formula, symmetry, case, theory, remark, ionization energy [eV]
RhAsTe, -, "slab cut parallel to the (001) plane, ca. 12 Å thick", HISS, -, 5.32
orthorhombic Li2TlCl3 (010), #71, 7.7-Å-thick slab, DFT-r2SCAN, -, 6.52
cubic Cs2ThCl6 (111), #225, 6.2-Å-thick slab, DFT-r2SCAN, -, 7.42
cubic FrK2As (110), #225, 8.8-Å-thick slab, HISS, -, 2.58
orthorhombic CsAuTe (001), #51, 7.3-Å-thick slab, EV93, -, 2.97
orthorhombic Si2Se, #63, "2D slab, 2-layer slab", mTASK, -, 4.88
trigonal HgBr2, #164, "2D slab, 3-layer slab", mBEEF, -, 7.53
Cs2Zn2STe2, C2/m, "(110) surface, 8.2 Å film", DFT-r2SCAN, -, 3.98
Ga2TeS, C2/m, "sheet, 1 layer", MGGAC, -, 6.18
cubic MnO2 (001), #227, 4.0-Å-thick slab, DFT-r2SCAN, not the ground state, 5.97
orthorhombic Hg3Zn2Te5 (100), #44, 8.9-Å-thick slab, DFT-HSE06, -, 5.49
La3PAs2, Immm, "(001) surface, 12.9 Å film", DFT-r2SCAN, -, 3.48